First-principles data

Zn4Se3S (I-42m), temperature: 600, bands: hse06, carriers: holes, doping: 19 / strained cells' levels (r2SCAN, without spin-orbit coupling) / DP constant for holes 2.2 eV
pyrite-type MgSe2 (No. 205) / strained cells' levels (r2SCAN, without spin-orbit coupling) / DP constant for holes 1.4 eV
B3 AlSb / strained cells' levels (r2SCAN, without spin-orbit coupling) / DP constant for holes 2.3 eV
monoclinic AgInTeSe (No. 9), temperature: 300, bands: hse06, carriers: holes, doping: 19 / strained cells' levels (r2SCAN, without spin-orbit coupling) / DP constant for holes 2.7 eV
rhombohedral CsSn2(AsO4)3 (No. 148), temperature: 900, bands: hse06, carriers: holes, doping: 19 / strained cells' levels (r2SCAN, without spin-orbit coupling) / DP constant for holes 1.3 eV
rhombohedral ZnInAsTe (No. 160) / strained cells' levels (r2SCAN, without spin-orbit coupling) / DP constant for holes 2.2 eV
MgGe2O3 (Pnma) / strained cells' levels (r2SCAN, without spin-orbit coupling) / DP constant for holes 2.1 eV
monoclinic ordered AgGaSe0.5S1.5 (No. 5) / strained cells' levels (r2SCAN, without spin-orbit coupling) / DP constant for holes 2.4 eV
tetragonal CuZn2InSe4 (No. 121), temperature: 600, bands: hse06, carriers: holes, doping: 19 / strained cells' levels (r2SCAN, without spin-orbit coupling) / DP constant for holes 1.4 eV